Relaxed structures from a DFT study of these cases:
- interstitial O in HfB2 (P6/mmm)
- a neutral B vacancy in HfB2 (P6/mmm)
- O trapped at a vacancy of B in HfB2 (P6/mmm)
- a neutral Hf vacancy in HfB2 (P6/mmm)
- O trapped at a vacancy of Hf in HfB2 (P6/mmm)
- O migration by the interstitial mechanism in HfB2 (P6/mmm)

They can include metastable forms, forms that only their symmetry keeps from distorting, and reference structures, such as a clean host or a free molecule. Many lattices were held, and may come from another functional. Learned potentials proposed many of the starting structures, and made any amorphous part.

A supercell (128 B, 64 Hf and 1 O atoms), relaxed in r2SCAN:
193
Lattice="-6.2663 -10.8536 0 -12.5327 0 0 0 0 -13.9056" pbc="T T T"
Hf -17.132 -8.082 -13.861
Hf -14.083 -8.14 -13.904
Hf -10.981 -8.141 -13.904
Hf -7.934 -8.085 -13.861
Hf -12.533 -5.427 -13.903
Hf -9.407 -5.416 -13.904
Hf -3.125 -5.414 -13.903
Hf -10.96 -2.727 -13.904
Hf -1.574 -2.727 -13.903
Hf -12.536 -0.117 -13.86
B -14.097 -9.949 -12.162
B -10.967 -9.949 -12.162
B -12.533 -9.046 -12.158
B -9.411 -9.042 -12.15
B -12.532 -7.233 -12.157
B -14.091 -6.327 -12.152
B -10.975 -6.327 -12.151
B -14.097 -4.523 -12.157
B -10.967 -4.524 -12.158
B -7.835 -4.521 -12.162
B -4.699 -4.521 -12.162
B -12.533 -3.628 -12.151
B -9.399 -3.618 -12.158
B -6.267 -3.62 -12.165
B -3.135 -3.618 -12.158
B -9.399 -1.812 -12.162
B -6.266 -1.809 -12.169
B -3.134 -1.811 -12.162
B -7.835 -0.905 -12.165
B -4.699 -0.905 -12.164
B -17.238 -9.947 -12.146
B -7.828 -9.947 -12.147
B -15.656 -9.042 -12.15
B -15.647 -7.225 -12.137
B -9.417 -7.225 -12.136
B -6.267 -7.242 -12.146
B -7.843 -6.324 -12.149
B -4.692 -6.324 -12.149
B -12.532 -1.831 -12.135
B -10.965 -0.918 -12.149
B -1.57 -0.917 -12.15
B -6.268 -9.046 -11.988
Hf -17.226 -8.137 -10.397
Hf -14.094 -8.141 -10.419
Hf -10.972 -8.141 -10.418
Hf -7.84 -8.137 -10.396
Hf -12.533 -5.427 -10.418
Hf -9.402 -5.424 -10.419
Hf -6.266 -5.425 -10.421
Hf -3.131 -5.422 -10.419
Hf -10.964 -2.718 -10.419
Hf -7.832 -2.713 -10.428
Hf -4.7 -2.715 -10.428
Hf -1.57 -2.718 -10.418
Hf -12.533 -0.009 -10.395
Hf -9.398 -0.001 -10.421
Hf -6.267 0 -10.428
Hf -3.135 -0.002 -10.422
B -17.231 -9.95 -8.684
B -14.097 -9.95 -8.69
B -10.968 -9.95 -8.689
B -7.834 -9.95 -8.684
B -15.662 -9.046 -8.681
B -12.533 -9.047 -8.684
B -9.405 -9.046 -8.682
B -6.267 -9.046 -8.669
B -15.663 -7.234 -8.683
B -12.532 -7.235 -8.686
B -9.402 -7.234 -8.682
B -6.266 -7.234 -8.684
B -14.099 -6.332 -8.683
B -10.967 -6.332 -8.683
B -7.835 -6.328 -8.682
B -4.699 -6.328 -8.681
B -14.098 -4.523 -8.686
B -10.967 -4.523 -8.686
B -7.833 -4.52 -8.688
B -4.699 -4.52 -8.69
B -12.533 -3.619 -8.683
B -9.399 -3.618 -8.684
B -6.267 -3.617 -8.691
B -3.135 -3.618 -8.684
B -12.533 -1.812 -8.682
B -9.398 -1.811 -8.688
B -6.266 -1.809 -8.692
B -3.135 -1.81 -8.689
B -10.964 -0.909 -8.682
B -7.832 -0.906 -8.691
B -4.702 -0.906 -8.691
B -1.57 -0.909 -8.682
Hf -14.097 -8.14 -6.952
Hf -10.968 -8.14 -6.952
Hf -12.533 -5.427 -6.95
Hf -9.401 -5.426 -6.953
Hf -6.267 -5.425 -6.954
Hf -3.132 -5.426 -6.952
Hf -10.966 -2.716 -6.953
Hf -7.833 -2.714 -6.959
Hf -4.701 -2.714 -6.957
Hf -1.567 -2.716 -6.952
Hf -9.398 -0.002 -6.954
Hf -6.267 -0.001 -6.958
Hf -3.135 -0.002 -6.954
Hf -17.23 -8.139 -6.949
Hf -7.836 -8.138 -6.95
Hf -12.532 -0.004 -6.95
B -17.229 -9.951 -5.227
B -7.835 -9.951 -5.227
B -14.094 -9.948 -5.225
B -10.971 -9.948 -5.225
B -15.663 -9.046 -5.219
B -12.533 -9.046 -5.219
B -9.404 -9.046 -5.219
B -6.267 -9.046 -5.213
B -15.661 -7.233 -5.221
B -12.533 -7.235 -5.219
B -9.404 -7.233 -5.221
B -6.266 -7.232 -5.227
B -14.099 -6.331 -5.216
B -10.968 -6.331 -5.217
B -7.835 -6.328 -5.22
B -4.7 -6.329 -5.219
B -14.098 -4.523 -5.219
B -10.967 -4.523 -5.22
B -7.836 -4.519 -5.226
B -4.696 -4.519 -5.225
B -12.533 -3.62 -5.217
B -9.4 -3.619 -5.219
B -6.268 -3.612 -5.225
B -3.134 -3.618 -5.219
B -12.532 -1.814 -5.221
B -9.398 -1.814 -5.226
B -6.266 -1.809 -5.227
B -3.134 -1.814 -5.225
B -10.964 -0.908 -5.22
B -7.828 -0.909 -5.225
B -4.706 -0.908 -5.224
B -1.57 -0.908 -5.219
Hf -17.224 -8.135 -3.489
Hf -14.093 -8.14 -3.484
Hf -10.972 -8.14 -3.484
Hf -7.841 -8.136 -3.487
Hf -12.534 -5.428 -3.48
Hf -9.404 -5.423 -3.483
Hf -6.266 -5.404 -3.5
Hf -3.129 -5.422 -3.484
Hf -10.965 -2.719 -3.483
Hf -7.832 -2.713 -3.484
Hf -4.701 -2.713 -3.483
Hf -1.569 -2.72 -3.484
Hf -12.533 -0.01 -3.487
Hf -9.379 -0.011 -3.501
Hf -6.267 -0.001 -3.483
Hf -3.154 -0.012 -3.5
B -17.141 -10.002 -1.89
B -7.924 -10.002 -1.887
B -6.265 -9.043 -1.886
B -6.266 -7.131 -1.889
B -15.65 -9.052 -1.757
B -9.418 -9.052 -1.756
B -7.836 -6.315 -1.756
B -4.698 -6.314 -1.757
B -10.953 -0.916 -1.756
B -1.582 -0.917 -1.756
B -14.089 -9.949 -1.747
B -10.977 -9.948 -1.747
B -12.534 -9.047 -1.746
B -15.658 -7.231 -1.738
B -12.532 -7.234 -1.746
B -9.407 -7.232 -1.737
B -14.097 -6.33 -1.743
B -10.969 -6.33 -1.744
B -14.098 -4.523 -1.746
B -10.967 -4.523 -1.746
B -7.839 -4.514 -1.748
B -4.694 -4.514 -1.747
B -12.533 -3.622 -1.744
B -9.399 -3.618 -1.746
B -6.268 -3.615 -1.741
B -3.136 -3.618 -1.747
B -12.533 -1.818 -1.737
B -9.395 -1.819 -1.748
B -6.267 -1.809 -1.744
B -3.138 -1.819 -1.748
B -7.831 -0.908 -1.741
B -4.704 -0.907 -1.74
O -6.263 -9.046 -0.457
Hf -15.676 -10.848 -0.003
Hf -9.39 -10.849 -0.003
Hf -6.266 -5.439 -0.003
Hf -7.832 -2.713 0.001
Hf -4.701 -2.714 0
Hf -6.267 -0.002 0

A supercell (128 B, 64 Hf and 1 O atoms), relaxed in r2SCAN:
193
Lattice="-6.2663 -10.8536 0 -12.5327 0 0 0 0 -13.9056" pbc="T T T"
B -16.947 -10.113 -12.261
B -6.553 -8.88 -12.261
B -14.053 -9.953 -12.174
B -10.977 -9.945 -12.169
B -7.924 -9.922 -12.176
B -15.576 -9.072 -12.176
B -12.522 -9.048 -12.169
B -9.446 -9.041 -12.174
B -15.674 -7.258 -12.173
B -12.535 -7.235 -12.17
B -9.419 -7.224 -12.179
B -6.336 -7.171 -12.175
B -4.716 -6.35 -12.174
B -14.104 -6.334 -12.168
B -10.975 -6.327 -12.169
B -7.861 -6.294 -12.175
B -14.099 -4.522 -12.171
B -10.968 -4.519 -12.169
B -7.841 -4.514 -12.17
B -4.7 -4.527 -12.168
B -12.533 -3.613 -12.168
B -9.392 -3.626 -12.17
B -6.265 -3.621 -12.169
B -3.134 -3.618 -12.171
B -12.517 -1.79 -12.173
B -9.372 -1.846 -12.175
B -6.258 -1.813 -12.169
B -3.13 -1.806 -12.168
B -10.897 -0.97 -12.175
B -7.814 -0.916 -12.179
B -4.698 -0.905 -12.17
B -1.559 -0.882 -12.173
O -5.483 -9.497 -11.579
Hf -9.41 -10.852 -10.42
Hf -14.089 -8.141 -10.42
Hf -10.978 -8.134 -10.424
Hf -7.893 -8.106 -10.404
Hf -12.535 -5.425 -10.428
Hf -9.411 -5.419 -10.422
Hf -6.273 -5.419 -10.42
Hf -3.132 -5.424 -10.425
Hf -10.96 -2.721 -10.42
Hf -7.823 -2.721 -10.422
Hf -4.698 -2.715 -10.428
Hf -1.569 -2.716 -10.425
Hf -9.34 -0.034 -10.404
Hf -6.255 -0.005 -10.424
Hf -4.666 -8.081 -10.329
Hf -0.035 -0.06 -10.329
B -17.226 -9.953 -8.69
B -14.088 -9.947 -8.677
B -10.968 -9.948 -8.681
B -7.846 -9.947 -8.671
B -15.653 -9.047 -8.671
B -12.531 -9.045 -8.681
B -9.412 -9.046 -8.677
B -6.274 -9.041 -8.69
B -15.651 -7.225 -8.67
B -12.532 -7.233 -8.682
B -9.409 -7.23 -8.68
B -6.275 -7.225 -8.67
B -14.095 -6.327 -8.679
B -10.97 -6.33 -8.682
B -7.838 -6.322 -8.677
B -4.699 -6.313 -8.67
B -14.098 -4.523 -8.682
B -10.967 -4.524 -8.682
B -7.834 -4.52 -8.681
B -4.699 -4.515 -8.679
B -12.535 -3.625 -8.678
B -9.399 -3.62 -8.681
B -6.266 -3.616 -8.682
B -3.135 -3.617 -8.682
B -12.534 -1.827 -8.67
B -9.395 -1.818 -8.677
B -6.263 -1.81 -8.682
B -3.138 -1.812 -8.679
B -10.958 -0.916 -8.67
B -7.824 -0.91 -8.68
B -4.701 -0.907 -8.682
B -1.582 -0.915 -8.67
Hf -4.7 -8.139 -6.951
Hf -0.001 -0.001 -6.951
Hf -14.097 -8.138 -6.946
Hf -10.968 -8.139 -6.947
Hf -7.836 -8.138 -6.949
Hf -12.534 -5.426 -6.947
Hf -9.402 -5.426 -6.947
Hf -6.266 -5.424 -6.946
Hf -3.13 -5.421 -6.939
Hf -10.967 -2.716 -6.946
Hf -7.831 -2.714 -6.947
Hf -4.699 -2.715 -6.947
Hf -1.57 -2.718 -6.939
Hf -9.397 -0.002 -6.949
Hf -6.265 0 -6.947
Hf -3.136 -0.002 -6.946
B -17.232 -9.949 -5.217
B -14.098 -9.949 -5.215
B -10.966 -9.948 -5.212
B -7.833 -9.949 -5.213
B -15.666 -9.045 -5.213
B -12.533 -9.045 -5.212
B -9.402 -9.045 -5.215
B -6.268 -9.044 -5.217
B -15.665 -7.234 -5.213
B -12.533 -7.234 -5.212
B -9.4 -7.234 -5.215
B -6.266 -7.235 -5.213
B -14.101 -6.331 -5.211
B -10.968 -6.33 -5.214
B -7.834 -6.33 -5.215
B -4.7 -6.331 -5.213
B -14.099 -4.522 -5.209
B -10.967 -4.522 -5.211
B -7.833 -4.522 -5.213
B -4.699 -4.522 -5.211
B -12.534 -3.618 -5.211
B -9.4 -3.618 -5.213
B -6.266 -3.618 -5.211
B -3.134 -3.618 -5.209
B -12.533 -1.809 -5.213
B -9.399 -1.81 -5.215
B -6.265 -1.809 -5.214
B -3.133 -1.809 -5.211
B -10.967 -0.905 -5.213
B -7.833 -0.905 -5.215
B -4.7 -0.905 -5.212
B -1.568 -0.905 -5.212
Hf -14.099 -8.14 -3.478
Hf -10.969 -8.139 -3.481
Hf -7.835 -8.139 -3.481
Hf -4.699 -8.138 -3.481
Hf -12.535 -5.426 -3.478
Hf -9.402 -5.425 -3.481
Hf -6.267 -5.426 -3.478
Hf -3.134 -5.427 -3.476
Hf -10.966 -2.713 -3.478
Hf -7.832 -2.715 -3.481
Hf -4.698 -2.714 -3.478
Hf -1.567 -2.713 -3.476
Hf -9.398 -0.001 -3.481
Hf -6.264 -0.001 -3.481
Hf -3.134 0.001 -3.478
Hf -0.001 -0.002 -3.481
B -14.089 -9.95 -1.753
B -17.23 -9.95 -1.761
B -9.411 -9.043 -1.753
B -6.269 -9.044 -1.761
B -9.409 -7.229 -1.756
B -7.84 -6.323 -1.754
B -9.393 -1.817 -1.754
B -7.824 -0.911 -1.756
B -10.968 -9.948 -1.748
B -7.836 -9.948 -1.743
B -15.663 -9.046 -1.743
B -12.531 -9.045 -1.748
B -15.665 -7.234 -1.745
B -12.534 -7.233 -1.746
B -6.269 -7.233 -1.743
B -14.1 -6.329 -1.742
B -10.973 -6.328 -1.746
B -4.699 -6.33 -1.746
B -14.1 -4.521 -1.74
B -10.969 -4.522 -1.745
B -7.834 -4.52 -1.749
B -4.697 -4.521 -1.742
B -12.536 -3.619 -1.742
B -9.399 -3.619 -1.749
B -6.264 -3.618 -1.745
B -3.133 -3.619 -1.74
B -12.534 -1.81 -1.746
B -6.26 -1.812 -1.746
B -3.133 -1.811 -1.742
B -10.964 -0.907 -1.743
B -4.7 -0.907 -1.746
B -1.568 -0.906 -1.745
Hf -7.865 -8.121 -0.051
Hf -4.691 -8.127 -0.051
Hf -9.368 -0.019 -0.051
Hf -0.009 -0.013 -0.051
Hf -9.414 -10.853 -0.011
Hf -14.086 -8.141 -0.011
Hf -10.975 -8.136 -0.01
Hf -12.535 -5.425 -0.002
Hf -9.408 -5.421 -0.011
Hf -6.274 -5.416 -0.01
Hf -3.134 -5.427 0.001
Hf -10.959 -2.724 -0.01
Hf -7.825 -2.719 -0.011
Hf -4.698 -2.715 -0.002
Hf -1.566 -2.713 0.001
Hf -6.258 -0.004 -0.01

A supercell (127 B, 64 Hf and 1 O atoms), relaxed in r2SCAN:
192
Lattice="-6.2663 -10.8536 0 -12.5327 0 0 0 0 -13.9056" pbc="T T T"
Hf -14.1 -8.144 -13.904
Hf -10.971 -8.132 -13.898
Hf -7.833 -8.089 -13.874
Hf -4.695 -8.133 -13.899
Hf -9.399 -5.422 -13.897
Hf -6.268 -5.423 -13.898
B -17.236 -9.95 -12.175
B -14.099 -9.95 -12.169
B -10.963 -9.95 -12.174
B -7.833 -9.949 -12.194
B -15.667 -9.048 -12.168
B -12.533 -9.047 -12.168
B -9.4 -9.047 -12.177
B -6.268 -9.047 -12.178
B -15.664 -7.238 -12.162
B -12.534 -7.238 -12.164
B -9.404 -7.231 -12.158
B -6.262 -7.23 -12.158
B -14.101 -6.334 -12.165
B -10.968 -6.329 -12.16
B -7.834 -6.323 -12.152
B -4.699 -6.329 -12.162
B -14.1 -4.52 -12.179
B -10.968 -4.523 -12.162
B -7.833 -4.519 -12.159
B -4.698 -4.523 -12.163
B -12.533 -3.616 -12.177
B -9.401 -3.616 -12.166
B -6.267 -3.616 -12.165
B -3.135 -3.617 -12.177
B -12.533 -1.813 -12.18
B -9.401 -1.806 -12.169
B -6.266 -1.806 -12.169
B -3.133 -1.814 -12.181
B -10.975 -0.904 -12.187
B -7.834 -0.904 -12.168
B -4.693 -0.904 -12.187
B -1.567 -0.911 -12.217
Hf -14.1 -8.142 -10.43
Hf -10.964 -8.145 -10.432
Hf -7.833 -8.143 -10.43
Hf -4.701 -8.145 -10.431
Hf -15.664 -5.427 -10.428
Hf -12.535 -5.427 -10.429
Hf -9.402 -5.424 -10.425
Hf -6.265 -5.424 -10.426
Hf -10.97 -2.709 -10.428
Hf -7.834 -2.709 -10.43
Hf -4.697 -2.711 -10.429
Hf -1.567 -2.709 -10.439
Hf -9.402 0 -10.431
Hf -6.265 0 -10.431
Hf -3.131 -0.002 -10.441
Hf -0.003 -0.002 -10.442
B -17.235 -9.951 -8.691
B -14.099 -9.95 -8.691
B -10.963 -9.951 -8.691
B -7.833 -9.95 -8.691
B -15.668 -9.046 -8.691
B -12.533 -9.046 -8.691
B -9.398 -9.047 -8.691
B -6.268 -9.047 -8.691
B -15.666 -7.234 -8.691
B -12.534 -7.235 -8.691
B -9.4 -7.237 -8.691
B -6.266 -7.237 -8.691
B -14.1 -6.33 -8.691
B -10.969 -6.332 -8.691
B -7.833 -6.333 -8.691
B -4.699 -6.333 -8.691
B -14.099 -4.519 -8.691
B -10.968 -4.521 -8.691
B -7.833 -4.523 -8.691
B -4.698 -4.521 -8.691
B -12.535 -3.615 -8.691
B -9.402 -3.617 -8.691
B -6.266 -3.616 -8.691
B -3.133 -3.615 -8.691
B -12.535 -1.807 -8.691
B -9.4 -1.807 -8.691
B -6.266 -1.807 -8.691
B -3.132 -1.807 -8.691
B -10.971 -0.902 -8.691
B -7.833 -0.903 -8.691
B -4.697 -0.902 -8.691
B -1.567 -0.904 -8.691
Hf -14.1 -8.142 -6.951
Hf -7.833 -8.143 -6.952
Hf -4.701 -8.145 -6.95
Hf -15.664 -5.427 -6.953
Hf -12.535 -5.427 -6.953
Hf -9.402 -5.424 -6.956
Hf -6.265 -5.424 -6.955
Hf -10.97 -2.709 -6.953
Hf -7.834 -2.709 -6.952
Hf -4.697 -2.711 -6.952
Hf -9.402 0 -6.951
Hf -6.265 0 -6.95
Hf -10.964 -8.145 -6.95
Hf -1.567 -2.709 -6.942
Hf -3.131 -0.002 -6.94
Hf -0.003 -0.002 -6.94
B -17.236 -9.95 -5.207
B -14.099 -9.95 -5.212
B -10.963 -9.95 -5.208
B -7.833 -9.949 -5.188
B -15.667 -9.048 -5.214
B -12.533 -9.047 -5.214
B -9.4 -9.047 -5.204
B -6.268 -9.047 -5.204
B -15.664 -7.238 -5.219
B -12.534 -7.238 -5.218
B -9.404 -7.23 -5.223
B -6.262 -7.23 -5.223
B -14.101 -6.334 -5.217
B -10.968 -6.329 -5.221
B -7.834 -6.323 -5.229
B -4.699 -6.329 -5.22
B -14.1 -4.52 -5.202
B -10.968 -4.523 -5.22
B -7.833 -4.519 -5.223
B -4.698 -4.523 -5.219
B -12.533 -3.616 -5.205
B -9.401 -3.616 -5.215
B -6.267 -3.616 -5.216
B -3.135 -3.617 -5.204
B -12.533 -1.813 -5.202
B -9.401 -1.806 -5.212
B -6.266 -1.806 -5.213
B -3.133 -1.814 -5.201
B -10.975 -0.904 -5.195
B -7.834 -0.904 -5.213
B -4.693 -0.904 -5.195
B -1.567 -0.911 -5.165
Hf -14.1 -8.144 -3.478
Hf -10.971 -8.132 -3.483
Hf -7.833 -8.089 -3.508
Hf -4.695 -8.133 -3.482
Hf -15.667 -5.434 -3.476
Hf -12.532 -5.434 -3.476
Hf -9.399 -5.421 -3.484
Hf -6.268 -5.422 -3.483
Hf -10.956 -2.73 -3.469
Hf -7.833 -2.713 -3.477
Hf -4.711 -2.73 -3.469
Hf -9.41 -0.002 -3.471
Hf -6.257 -0.002 -3.471
Hf -14.1 -2.741 -3.448
Hf -3.118 -0.01 -3.427
Hf -0.016 -0.011 -3.427
B -14.099 -9.951 -1.738
B -17.242 -9.947 -1.738
B -10.956 -9.947 -1.738
B -7.834 -9.621 -1.739
B -15.668 -9.047 -1.738
B -12.532 -9.047 -1.738
B -9.426 -8.948 -1.738
B -6.241 -8.95 -1.738
B -15.668 -7.241 -1.738
B -12.53 -7.241 -1.738
B -9.416 -7.2 -1.738
B -6.25 -7.202 -1.738
B -14.099 -6.341 -1.738
B -10.965 -6.329 -1.738
B -7.834 -6.309 -1.738
B -4.704 -6.33 -1.738
B -10.955 -4.555 -1.738
B -4.712 -4.557 -1.738
B -14.099 -4.548 -1.738
B -7.834 -4.517 -1.738
B -12.504 -3.661 -1.738
B -3.166 -3.662 -1.738
B -9.395 -3.621 -1.738
B -6.273 -3.622 -1.738
B -12.412 -1.94 -1.738
B -3.258 -1.942 -1.738
B -9.382 -1.81 -1.738
B -6.284 -1.809 -1.738
B -10.966 -0.932 -1.738
B -7.833 -0.912 -1.738
B -4.702 -0.933 -1.738
O -1.572 -0.165 -1.74
Hf -15.667 -5.434 0
Hf -12.532 -5.434 0
Hf -14.1 -2.741 -0.028
Hf -10.956 -2.73 -0.007
Hf -7.833 -2.713 0.001
Hf -4.711 -2.73 -0.007
Hf -9.41 -0.002 -0.005
Hf -6.257 -0.002 -0.005
Hf -3.118 -0.01 -0.05
Hf -0.016 -0.012 -0.05

A supercell (128 B, 63 Hf and 1 O atoms), relaxed in r2SCAN:
192
Lattice="-6.2663 -10.8536 0 -12.5327 0 0 0 0 -13.9056" pbc="T T T"
Hf -7.821 -8.158 -13.902
Hf -4.73 -8.18 -13.9
Hf -6.267 -5.435 -13.904
Hf -10.976 -2.693 -13.902
Hf -7.841 -2.71 -13.904
Hf -9.449 -0.006 -13.9
O -1.147 -0.663 -13.559
B -17.263 -9.966 -12.176
B -14.111 -9.951 -12.168
B -10.959 -9.949 -12.181
B -15.682 -9.054 -12.157
B -6.278 -9.057 -12.165
B -12.535 -9.045 -12.17
B -9.389 -9.033 -12.152
B -15.674 -7.244 -12.168
B -12.533 -7.235 -12.169
B -9.398 -7.231 -12.161
B -6.266 -7.24 -12.154
B -14.101 -6.333 -12.17
B -10.964 -6.33 -12.166
B -7.83 -6.332 -12.162
B -4.704 -6.339 -12.169
B -14.096 -4.516 -12.181
B -10.961 -4.523 -12.161
B -7.831 -4.521 -12.165
B -4.698 -4.527 -12.168
B -12.517 -3.614 -12.152
B -9.399 -3.615 -12.162
B -6.264 -3.617 -12.172
B -3.131 -3.621 -12.166
B -9.403 -1.807 -12.154
B -6.269 -1.805 -12.168
B -10.983 -0.909 -12.165
B -7.842 -0.904 -12.169
B -4.702 -0.901 -12.166
B -1.469 -0.848 -12.166
B -3.151 -1.819 -12.129
B -7.832 -9.837 -12.015
B -12.435 -1.864 -12.015
Hf -12.533 -10.852 -10.435
Hf -18.788 -10.847 -10.4
Hf -9.392 -10.846 -10.44
Hf -14.098 -8.139 -10.429
Hf -10.969 -8.136 -10.423
Hf -7.835 -8.108 -10.391
Hf -4.702 -8.143 -10.426
Hf -15.665 -5.427 -10.435
Hf -12.53 -5.431 -10.423
Hf -9.396 -5.425 -10.425
Hf -6.261 -5.418 -10.424
Hf -14.089 -2.711 -10.44
Hf -10.939 -2.731 -10.391
Hf -7.822 -2.713 -10.424
Hf -4.695 -2.71 -10.435
Hf -9.403 0 -10.426
B -17.226 -9.945 -8.685
B -14.098 -9.948 -8.691
B -10.966 -9.947 -8.695
B -7.832 -9.943 -8.679
B -15.663 -9.043 -8.69
B -12.533 -9.045 -8.69
B -9.4 -9.04 -8.689
B -6.264 -9.039 -8.684
B -15.664 -7.235 -8.691
B -12.533 -7.236 -8.692
B -9.403 -7.23 -8.678
B -6.26 -7.228 -8.68
B -14.1 -6.331 -8.69
B -10.966 -6.331 -8.685
B -7.831 -6.324 -8.681
B -4.697 -6.328 -8.689
B -14.097 -4.523 -8.695
B -10.963 -4.528 -8.678
B -7.829 -4.52 -8.683
B -4.695 -4.52 -8.69
B -12.529 -3.62 -8.689
B -9.393 -3.62 -8.681
B -6.264 -3.616 -8.689
B -3.131 -3.616 -8.697
B -12.527 -1.811 -8.679
B -9.389 -1.808 -8.68
B -6.262 -1.806 -8.69
B -3.132 -1.808 -8.689
B -10.96 -0.905 -8.684
B -7.829 -0.904 -8.689
B -4.697 -0.903 -8.697
B -1.564 -0.903 -8.701
Hf -18.797 -10.852 -6.957
Hf -9.403 -10.852 -6.959
Hf -14.099 -8.14 -6.956
Hf -10.97 -8.138 -6.953
Hf -4.697 -8.137 -6.951
Hf -12.533 -5.431 -6.953
Hf -3.133 -5.428 -6.954
Hf -14.099 -2.717 -6.959
Hf -4.699 -2.713 -6.954
Hf -9.396 0.001 -6.951
Hf -6.268 0.001 -6.954
Hf -7.833 -8.136 -6.947
Hf -9.398 -5.426 -6.947
Hf -6.263 -5.423 -6.95
Hf -10.963 -2.715 -6.947
Hf -7.829 -2.712 -6.95
B -17.233 -9.949 -5.219
B -14.101 -9.949 -5.215
B -10.97 -9.948 -5.222
B -7.835 -9.948 -5.222
B -15.668 -9.046 -5.213
B -12.535 -9.046 -5.216
B -9.403 -9.041 -5.223
B -6.267 -9.044 -5.216
B -15.667 -7.237 -5.215
B -12.534 -7.237 -5.215
B -9.401 -7.233 -5.215
B -6.266 -7.233 -5.214
B -14.102 -6.333 -5.216
B -10.966 -6.331 -5.218
B -7.833 -6.329 -5.214
B -4.702 -6.332 -5.215
B -14.101 -4.526 -5.222
B -10.964 -4.525 -5.215
B -7.832 -4.522 -5.215
B -4.7 -4.524 -5.216
B -12.531 -3.622 -5.223
B -9.398 -3.619 -5.214
B -6.267 -3.618 -5.212
B -3.137 -3.623 -5.224
B -12.533 -1.811 -5.222
B -9.397 -1.81 -5.214
B -6.268 -1.808 -5.216
B -3.136 -1.81 -5.221
B -10.966 -0.906 -5.216
B -7.835 -0.905 -5.215
B -4.706 -0.905 -5.224
B -1.569 -0.906 -5.235
Hf -9.412 -10.852 -3.51
Hf -14.103 -8.142 -3.479
Hf -10.974 -8.136 -3.483
Hf -7.834 -8.142 -3.484
Hf -4.702 -8.144 -3.475
Hf -12.533 -5.435 -3.483
Hf -9.399 -5.427 -3.474
Hf -6.266 -5.424 -3.476
Hf -3.138 -5.434 -3.475
Hf -14.104 -2.725 -3.51
Hf -10.968 -2.713 -3.484
Hf -7.831 -2.715 -3.476
Hf -4.702 -2.715 -3.48
Hf -9.405 0 -3.475
Hf -6.275 0 -3.475
Hf -0.001 0 -3.501
B -1.575 -0.909 -1.917
B -7.832 -9.952 -1.793
B -9.394 -9.048 -1.754
B -12.533 -3.611 -1.754
B -12.535 -1.807 -1.793
B -3.117 -1.799 -1.767
B -17.262 -9.966 -1.733
B -14.113 -9.953 -1.736
B -10.963 -9.948 -1.747
B -15.688 -9.057 -1.741
B -6.281 -9.079 -1.722
B -12.539 -9.045 -1.739
B -6.272 -7.252 -1.744
B -15.676 -7.246 -1.736
B -12.536 -7.238 -1.737
B -9.397 -7.241 -1.74
B -14.103 -6.336 -1.739
B -10.967 -6.332 -1.74
B -7.833 -6.339 -1.738
B -4.706 -6.343 -1.737
B -14.097 -4.52 -1.747
B -10.97 -4.517 -1.74
B -7.834 -4.523 -1.736
B -4.699 -4.524 -1.737
B -9.406 -3.613 -1.738
B -6.266 -3.617 -1.734
B -3.125 -3.618 -1.745
B -9.416 -1.805 -1.744
B -6.268 -1.808 -1.737
B -11.003 -0.9 -1.722
B -7.846 -0.904 -1.737
B -4.695 -0.897 -1.745
Hf -9.364 -10.85 -0.018
Hf -14.109 -8.146 0.001
Hf -10.963 -8.141 -0.002
Hf -12.532 -5.423 -0.002
Hf -9.4 -5.427 0.001
Hf -3.135 -5.431 -0.001
Hf -14.078 -2.684 -0.018
Hf -4.683 -2.704 0
Hf -6.271 0.001 -0.001
